Calculated properties

* Ca₄₈AlGe₇O₆₄ [Fm-3m]: r²SCAN enthalpy of formation -2.96 eV atom⁻¹
* AgMnPO₄ [P-1]: r2SCAN+U enthalpy of formation -2.01 eV atom⁻¹
* Mo₃₁O₄₅(SO₃) [R3]: r2SCAN+U enthalpy of formation -1.86 eV atom⁻¹
* InGaTe [P3m1]: rev-vdW-DF2 enthalpy of formation -0.18 eV atom⁻¹
* MgSnSb₂ [I-42d], no spin: r2SCAN+rVV10 enthalpy of formation -0.19 eV atom⁻¹
* Sc₅Te₆ [C2/m]: r²SCAN enthalpy of formation -1.40 eV atom⁻¹
* Ca₇Mg(O₂)₈ [P1]: PBEsol enthalpy of formation -1.98 eV atom⁻¹
* CoGa7Al24N32 [Cm]: r²SCAN enthalpy of formation -1.34 eV atom⁻¹
* K₂Mn₂C₁₂O₁₂·2H₂O [P2₁/c]: r²SCAN enthalpy of formation -1.12 eV atom⁻¹
* chalcopyrite AgGaSe₂: r2SCAN+rVV10 enthalpy of formation -0.51 eV atom⁻¹ [experiment: formation enthalpy -239.4 kJ/mol (298 K, EMF)]
* Re₃Ni [Pmmn]: r2SCAN+rVV10 enthalpy of formation -0.10 eV atom⁻¹
* Ta₃GaC [Cmcm]: PBEsol enthalpy of formation -0.54 eV atom⁻¹
* CuAl8W7O32 [C2]: r2SCAN+U enthalpy of formation -2.59 eV atom⁻¹
* MnFe₆₄Si₆₃ [Pm-3m]: r²SCAN enthalpy of formation -0.27 eV atom⁻¹
* Sc₂N [Fd-3m]: r²SCAN enthalpy of formation -1.42 eV atom⁻¹
* Sr₃Ag₂Sn₃ [Cmcm]: r2SCAN+rVV10 enthalpy of formation -0.61 eV atom⁻¹
* KGdCuO3 [C2/m]: r2SCAN+U+rVV10 enthalpy of formation -2.29 eV atom⁻¹
* TiGa4C4 [P-3m1]: r²SCAN enthalpy of formation 0.20 eV atom⁻¹
* La₂HgO₂S₂ [P4₂/nmc]: r²SCAN enthalpy of formation -2.53 eV atom⁻¹
* Ba₂MgB₆O₁₂ [R-3]: HSE06 enthalpy of formation -2.76 eV atom⁻¹
* Zr2RuRh [Fm-3m]: r²SCAN enthalpy of formation -0.74 eV atom⁻¹
* Os₂BeGa [Fm-3m], no spin: r²SCAN enthalpy of formation 0.10 eV atom⁻¹
* K₃GeTe₃ [C2/c]: r2SCAN+rVV10 enthalpy of formation -0.95 eV atom⁻¹
* MgSnAsP [Cc]: HSE06 enthalpy of formation -0.39 eV atom⁻¹